DFT results

We ran transition-state theory on rev-vdW-DF2//r2SCAN+rVV10 on the etch step (*O)2SiCl2 + HCl(g) + H2O(g) → (*O)SiCl3 + *OH + H2O(g) (HCl breaking the Si-O back bond, with H2O as the proton's relay; once the site has reacted with 1 HCl) on amorphous SiO2 slab terminated with OH at an areal density of 4.1 nm⁻² (fourfold-coordinated Si, initially 1.60/1.61 Å from its O neighbors and 2.02/2.04 Å from its Cl neighbors, 1.61 Å bond dissociates, 1.45 nm² simulation cell) (remark: r2SCAN+rVV10 missed its lab check on barriers; one patch of a glass that a learned potential made; one site of one small amorphous model; the products lie above the transition state; the surface is metastable, as it has a lower form) and found that its log10 of the rate constant of crossing the barrier in s⁻¹ (from the adsorbed state, 25 °C) is -4.7, its log10 of the rate constant of crossing the barrier in s⁻¹ (from the adsorbed state, 250 °C) is 2.4 and its log10 of the rate constant of crossing the barrier in s⁻¹ (from the adsorbed state, 600 °C) is 6.0.
We ran transition-state theory on HSE06-D3(BJ)//r2SCAN+rVV10 on the reaction Cl* + H* → HCl(g) (recombinative desorption) at neighbouring atoms of two dimers in one row (Si-Cl and Si-H) on Si(001)-(2×1) with H on the surrounding sites and one As atom in the nearest non-bonded equivalent top-layer site (bare As (no H), cell area 2.36 nm²) (remark: r2SCAN+rVV10 missed its lab check on barriers; the products lie above the transition state) and found that its log10 of the rate constant of crossing the barrier in s⁻¹ (400 °C) is -7.9, its log10 of the rate constant of crossing the barrier in s⁻¹ (600 °C) is -2.9, its log10 of the rate constant of crossing the barrier in s⁻¹ (800 °C) is 0.3 and its log10 of the rate constant of crossing the barrier in s⁻¹ (1000 °C) is 2.4.
We ran transition-state theory on ωB97M-V//r2SCAN+rVV10 on the reaction GeH2(g) + H* → GeH3* (insertion in a surface bond) at a surface Si atom that is rebonded to a step on H-covered Si(001)-2×1 with rebonded SB steps (4.73 nm² cell) (remark: not checked against measurements) and found that its log10 of the rate constant of crossing the barrier in s⁻¹ (from the adsorbed state, 1000 °C) is 11.1.
We ran transition-state theory on HSE06-D3(BJ)//r2SCAN+rVV10 on the reaction SiH2CH3* + H* → SiH2* + CH4(g) (elimination from an adsorbed fragment; the group's CH3 leaves with the other site's H) at neighbouring atoms of two dimers in one row (Ge-SiH2CH3 and Ge-H) on otherwise H-passivated Si(001)-2×1 surface (2.36 nm² slab cell) (remark: not checked against measurements) and found that its log10 of the rate constant of crossing the barrier in s⁻¹ (400 °C) is -5.8, its log10 of the rate constant of crossing the barrier in s⁻¹ (600 °C) is -1.6, its log10 of the rate constant of crossing the barrier in s⁻¹ (800 °C) is 1.1 and its log10 of the rate constant of crossing the barrier in s⁻¹ (1000 °C) is 2.9.
When the etch step *OH + *OH → *O + H2O(g) (H2O forming from OH and a neighbouring OH; once the site has reacted with 2 HCl) on adsorbate-free anatase TiO2(101) (lateral cell area of 1.16 nm²) is calculated with transition-state theory on RPBE//r2SCAN+rVV10 (remark: not checked against measurements; the initial surface may have a lower form; the products lie above the transition state), the log10 of the rate constant of crossing the barrier in s⁻¹ (25 °C) is -0.2, the log10 of the rate constant of crossing the barrier in s⁻¹ (250 °C) is 5.2 and the log10 of the rate constant of crossing the barrier in s⁻¹ (600 °C) is 8.0.
We ran transition-state theory on RPBE//r2SCAN+rVV10 on the reaction MoO2Cl* → MoO2* + Cl* (further dissociation; following MoO2Cl2 → MoO2Cl* + Cl*; the grafted Mo is bonded to two O of the surface) on pristine wurtzite ZnO(10-10) (1.34 nm² slab cell) (remark: not checked against measurements) and found that its log10 of the rate constant of crossing the barrier in s⁻¹ (100 °C) is 11.4, its log10 of the rate constant of crossing the barrier in s⁻¹ (200 °C) is 11.8 and its log10 of the rate constant of crossing the barrier in s⁻¹ (300 °C) is 12.1.
We ran transition-state theory on RPBE//r2SCAN+rVV10 on the reaction Br* + H* → HBr(g) (recombinative desorption) at two bonded surface atoms (Ge-Br and Sn-H) on otherwise H-terminated Ge(110) (1.36 nm² slab cell) (remark: r2SCAN+rVV10 missed its lab check on barriers; the products lie above the transition state) and found that its log10 of the rate constant of crossing the barrier in s⁻¹ (300 °C) is 1.1, its log10 of the rate constant of crossing the barrier in s⁻¹ (400 °C) is 2.9 and its log10 of the rate constant of crossing the barrier in s⁻¹ (500 °C) is 4.2.
We ran transition-state theory on rev-vdW-DF2//r2SCAN+rVV10 on the reaction Sn (second layer) + Si (top layer) → Sn (top layer) + Si (second layer) (direct exchange between the top two layers; the two bonded atoms swap places directly, with no adatom or vacancy to help) on Cl-passivated Si(001)-(2×1) with −3.0% biaxial in-plane strain (2.22 nm² slab cell) (remark: not checked against measurements) and found that its log10 of the rate constant of crossing the barrier in s⁻¹ (400 °C) is -2.3, its log10 of the rate constant of crossing the barrier in s⁻¹ (600 °C) is 1.3, its log10 of the rate constant of crossing the barrier in s⁻¹ (800 °C) is 3.6 and its log10 of the rate constant of crossing the barrier in s⁻¹ (1000 °C) is 5.2.
We ran transition-state theory on ωB97M-V//r2SCAN+rVV10 on the reaction Mg(C5H5)2(g) + H* → MgC5H5* + C5H6(g) (exchange with a surface group; the molecule's C atom bonds to the surface group's H atom, and the rest of the molecule stays on the surface) at a surface P atom on H-covered In0.5Ga0.5P(001)-2×2 (one H on each dimer, 1.28 nm² cell) (remark: not checked against measurements; one random arrangement of the alloy; the products lie above the transition state) and found that its log10 of the rate constant of crossing the barrier in s⁻¹ (from the adsorbed state, 400 °C) is 5.2, its log10 of the rate constant of crossing the barrier in s⁻¹ (from the adsorbed state, 550 °C) is 6.6 and its log10 of the rate constant of crossing the barrier in s⁻¹ (from the adsorbed state, 700 °C) is 7.6.
We ran transition-state theory on r2SCAN+rVV10 on the reaction F* + SiF3* → SiF4 (ligand's removal by a reducing agent's fragment; following SiF4 → SiF3* + F*; the grafted Si is bonded to three Ru of the surface) on bare Ru(0001) surface (1.01 nm² slab cell) (remark: not checked against measurements; the products lie above the transition state) and found that its log10 of the rate constant of crossing the barrier in s⁻¹ (100 °C) is 7.6, its log10 of the rate constant of crossing the barrier in s⁻¹ (200 °C) is 8.5, its log10 of the rate constant of crossing the barrier in s⁻¹ (300 °C) is 9.1 and its log10 of the rate constant of crossing the barrier in s⁻¹ (400 °C) is 9.5.
When the etch step *AlF + *F → AlF2(g) (the Al is an adatom, and takes F from the terrace) on RuAl(110) with a terrace F coverage of 9.0 nm⁻² (lateral cell area of 1.00 nm²) is calculated with transition-state theory on r2SCAN+rVV10 (remark: not checked against measurements; r2SCAN+rVV10's magnetism here may be an artefact; the products lie above the transition state), the log10 of the rate constant of crossing the barrier in s⁻¹ (from the start of the path, 25 °C) is 11.1, the log10 of the rate constant of crossing the barrier in s⁻¹ (from the start of the path, 250 °C) is 11.8 and the log10 of the rate constant of crossing the barrier in s⁻¹ (from the start of the path, 600 °C) is 12.2.
We ran transition-state theory on RPBE//r2SCAN+rVV10 on the etch step *NH2 + *NH → *N + NH3(g) (NH3 forming from NH2 and a neighbouring NH; once the site has reacted with 3 HCl) on clean AlN(10-10) (lateral cell area of 0.93 nm²) (remark: not checked against measurements; the initial surface may have a lower form; the products lie above the transition state) and found that its log10 of the rate constant of crossing the barrier in s⁻¹ (25 °C) is -33.7, its log10 of the rate constant of crossing the barrier in s⁻¹ (250 °C) is -13.4 and its log10 of the rate constant of crossing the barrier in s⁻¹ (600 °C) is -2.5.
We ran transition-state theory on rev-vdW-DF2//r2SCAN+rVV10 on the reaction NH3(g) → NH2* + H* (dissociative adsorption; NH2 goes to the Ga atom and H to the N atom) at two bonded surface atoms (bare Ga and bare N) on clean GaN:Sc (10-10) (one Sc on the closest like outermost-layer site not bonded to the site of interest) (1.32 nm² slab cell) (remark: r2SCAN+rVV10 missed its lab check on barriers; the adsorbed state is at another site) and found that its log10 of the rate constant of crossing the barrier in s⁻¹ (from the adsorbed state, 700 °C) is 9.1, its log10 of the rate constant of crossing the barrier in s⁻¹ (from the adsorbed state, 900 °C) is 9.9 and its log10 of the rate constant of crossing the barrier in s⁻¹ (from the adsorbed state, 1100 °C) is 10.4.
We ran transition-state theory on RPBE//r2SCAN+rVV10 on the reaction NH2* + H* → NH3(g) (recombinative desorption) at two neighbouring top atoms (Ga-NH2 and Ga-H) on otherwise hydrogen-covered (0001) face of GaN subjected to −3.0% strain parallel to the surface (75% H coverage of the top-layer atoms, lateral cell area 0.99 nm²) (remark: r2SCAN+rVV10 missed its lab check on barriers; the products lie above the transition state; the surface rearranged as it relaxed) and found that its log10 of the rate constant of crossing the barrier in s⁻¹ (700 °C) is 6.2, its log10 of the rate constant of crossing the barrier in s⁻¹ (900 °C) is 7.5 and its log10 of the rate constant of crossing the barrier in s⁻¹ (1100 °C) is 8.5.
We ran transition-state theory on HSE06-D3(BJ)//r2SCAN+rVV10 on the reaction Al (adatom) + Ga (top layer) → Al (top layer) + Ga (adatom) (an adatom's exchange into the top layer) on clean GaSb(110) (1.58 nm² cell) (remark: not checked against measurements; its electronic state is in doubt) and found that its log10 of the rate constant of crossing the barrier in s⁻¹ (400 °C) is 7.3, its log10 of the rate constant of crossing the barrier in s⁻¹ (550 °C) is 8.3 and its log10 of the rate constant of crossing the barrier in s⁻¹ (700 °C) is 9.0.
We ran transition-state theory on HSE06-D3(BJ)//r2SCAN+rVV10 on the ligand transfer F* + TiCl4 → Cl* + TiFCl3, which hands Cl to a top Al atom (originally bonded to 2 O and 2 F) on fluorinated α-Al2O3(0001), with 10.2 F per nm² (1.37 nm² cell) (remark: r2SCAN+rVV10 missed its lab check on barriers; a higher saddle may lie on the way; a lower path may exist; the products lie above the transition state; the starting site has a lower form) and found that its log10 of the rate constant of crossing the barrier in s⁻¹ (from the adsorbed state, 150 °C) is 11.9, its log10 of the rate constant of crossing the barrier in s⁻¹ (from the adsorbed state, 250 °C) is 12.0 and its log10 of the rate constant of crossing the barrier in s⁻¹ (from the adsorbed state, 350 °C) is 12.1.